DFT results

- SnGeSeTe [R3m]: GGA-PBEsol ΔH<sub>f</sub> -0.3 eV per atom
- MoAl<sub>5</sub> [P6<sub>3</sub>22], Au-on-Mo substitution (AuMo), sublattice concentration 1/8: GGA-PBEsol energy of substitution 1.4 eV
- Ba2AuTe2F2 [P-4m2, No. 115], neutral barium monovacancy (VBa), periodic cell with 28 atoms: r²SCAN DOS within ~0.4 eV of E<sub>F</sub> 0.482 states/eV per atom
- Au8AgZn5 [I-4], In substituting for Zn (site 1 of 2), 1 in 10: LDA DOS within ~0.4 eV of E<sub>F</sub> 0.274 states/eV per atom
- SrLa<sub>4</sub> [I4/mmm]: PET-OMat-S (machine-learned potential) average volume per atom 40 Å³/atom
- Ba<sub>4</sub>Au<sub>3</sub> [R-3m], (0001)-oriented surface, 9.1 Å thick layer: PET-OMat-S (machine-learned potential) γ<sub>surf</sub> 0.2 J/m²
- Y<sub>2</sub>C, (11-20)-oriented film, t ≈ 7 Å, outermost Y atoms replaced with Sc: GGA-PBEsol E<sub>vac</sub> − E<sub>F</sub> 2.9 eV
- ordered Zr<sub>0.25</sub>Ti<sub>0.75</sub>Te<sub>2</sub> [R-3m]: HSE06+D3(BJ) DOS within ~0.4 eV of E<sub>F</sub> 0.266 states/eV per atom
- Fe<sub>4</sub>Co<sub>3</sub>NiB<sub>4</sub> [Amm2], neutral Fe vacancy (VFe) (site 2 of 3), 36-atom supercell, referenced to the pure elements: GGA-PBEsol E<sub>f</sub> 2.2 eV
- Hf<sub>3</sub>RhCo<sub>2</sub>Al<sub>3</sub>, (10-10)-oriented film, roughly 12 angstroms thick, using the ordered phase's crystallographic axes, outermost hafnium atoms replaced by niobium: HISS DOS within ~0.2 eV of E<sub>F</sub> 0.419 states/eV per atom
- Au<sub>8</sub>Zn<sub>2</sub>Sn [C2/m], (100)-oriented surface, 14.1 Å thick layer: GGA-PBEsol DOS within ~0.2 eV of E<sub>F</sub> 0.291 states/eV per atom
- Cu<sub>3</sub>Ga<sub>8</sub>Ge<sub>4</sub> [C2]: r²SCAN ΔH<sub>f</sub> 0.1 eV per atom
- ZrCoPt<sub>2</sub> [I4/mmm], (100)-oriented surface, 3.9 Å thick layer: AM05 DOS within ~0.2 eV of E<sub>F</sub> 1.198 states/eV per atom, maximum spin magnetic moment on a single atom 1.655 μB
- Sr3PbZr4Se12 [Pm]: GGA-PBEsol average volume per atom 25 Å³/atom
- Hf<sub>2</sub>NbTe<sub>2</sub> [I4/mmm]: rev-vdW-DF2 average volume per atom 24 Å³/atom
- ordered In<sub>0.6</sub>Ga<sub>0.4</sub>P [C2], (100)-oriented surface, 9.0 Å thick layer: GGA-PBEsol theoretical E<sub>g</sub> 1.0 eV